Si/Ti-terminated C54-TiSi2(131) with one Ti atom at 2.8 Å depth replaced by Br, shortest axis a, longest axis c, bromine relaxes out of the lattice site / BEEF-vdW on rescaled rev-vdW-DF2 geometries (remark: the same calculation in rev-vdW-DF2 missed its lab check on pure metals; a host atom moved far off its site; metastable, as a structure with a displaced host atom lies over 1 eV lower; reference state: a host atom moved far off its site; reference state: metastable, as a structure with a displaced host atom lies lower) / impurity segregation energy, E(this site) − E(same site type 4.6 Å deep): -0.19 eV
Ru (space group #225), sulfur replacing ruthenium at the intrinsic stacking fault on the (111) plane / RPBE on rescaled r2SCAN geometries (VASP) (remark: not checked against measurements; the reference site may not be converged; a lower structure may be missing) / segregation energy at the site closest to the fault plane (negative = bound): 0.475 eV / segregation energy at the lowest-energy site near the fault (negative = bound): 0.001 eV
SiC (space group P63mc), interstitial Cu at the double Shockley stacking fault (6,2) on (0001), 4H polytype, Zhdanov numbers counted towards the Si face, charge +1 / PBEsol on rescaled r2SCAN geometries (VASP) (remark: not checked against measurements; the roomier sites of the hexagonal layers at the fault's edges weren't tried; uncertain by about 0.01 eV from the potential step across the fault) / guest–fault segregation energy from the favourable side of the polar fault, lowest site near its centre, negative if bound: 0.006 eV
Si/Ti-terminated (0001) face of Ti5Si3 with one magnesium atom substituted at a top-layer silicon site, structural relaxation displaces magnesium from the site / r2SCAN+rVV10 on rescaled rev-vdW-DF2 geometries (remark: the same calculation in rev-vdW-DF2 missed its lab check on pure metals; the slab may have a lower magnetic state; not fully relaxed; reference state: run without spin, though it may be magnetic) / impurity segregation energy, E(this site) − E(same site type 5.1 Å deep): -1.53 eV
Ti (space group #194), Zn substituting for Ti at the I2 intrinsic stacking fault on (0001) / PBEsol on r2SCAN geometries (remark: not checked against measurements) / segregation energy at the site closest to the fault plane (negative = bound): -0.173 eV
Zr in place of one N atom in the top plane of the N-terminated ε-TaN(10-11) surface, Zr relaxes off the site / RPBE on rescaled rev-vdW-DF2 geometries (remark: the same calculation in rev-vdW-DF2 missed its lab check on pure metals; reference state: metastable, as a structure with a displaced host atom lies over 1 eV lower) / impurity segregation energy, E(this site) − E(same site type 4.8 Å deep): -7.69 eV
sulfur incorporated at one Al lattice site 2.9 Å beneath the NiAl(100) surface (Al-terminated) / r2SCAN+rVV10 on rescaled rev-vdW-DF2 geometries (remark: the same calculation in rev-vdW-DF2 missed its lab check on pure metals; run without spin, though it may be magnetic) / impurity segregation energy, E(this site) − E(same site type 5.7 Å deep): -0.55 eV
Au (space group #225), Y replacing Au at the coherent twin interface with (111) twin plane / r2SCAN (VASP) (remark: not checked against measurements) / segregation energy at the site closest to the fault plane (negative = bound): -0.011 eV / segregation energy at the lowest-energy site near the fault (negative = bound): -0.026 eV
Ag (space group #225), Ga replacing Ag at the coherent twin interface with (111) twin plane / r2SCAN (VASP) (remark: not checked against measurements) / segregation energy at the site closest to the fault plane (negative = bound): -0.019 eV
one Rh atom filling a single Si vacancy 0.6 Å beneath the Co/Si-terminated (100) facet of CoSi / RPBE on rescaled rev-vdW-DF2 geometries (remark: the same calculation in rev-vdW-DF2 missed its lab check on pure metals) / impurity segregation energy, E(this site) − E(same site type 4.4 Å deep): -0.54 eV
GaP (space group #216), Li interstitial at the (111) coherent twin boundary, rotational twin, defect charge q = +1 / r2SCAN (VASP) (remark: not checked against measurements; a relaxation didn't converge; uncertain by about 0.005 eV from the potential step across the fault) / minimum segregation energy over sites in the planar fault, for the side of the polar fault on which the defect has the lower energy, negative if bound to the fault: -0.012 eV
HfN (space group #225), Si replacing N at the metal-centered coherent twin boundary (cations on the twin plane), (111), / PBEsol on r2SCAN geometries (remark: not checked against measurements; the reference site may not be converged) / segregation energy at the site closest to the fault plane (negative = bound): -0.399 eV
AlN (space group #216), tin replacing aluminum at the intrinsic stacking fault on the (111) plane, charge state +1 / r2SCAN (VASP) (remark: not checked against measurements; uncertain by about 0.02 eV from the potential step across the fault) / dopant segregation energy at the site closest to the fault plane, taken from the side of the polar fault with the lower dopant energy, negative values meaning segregation is favored: 0.377 eV / dopant segregation energy at the most favorable site near the fault, taken from the side of the polar fault with the lower dopant energy, negative values meaning segregation is favored: 0.120 eV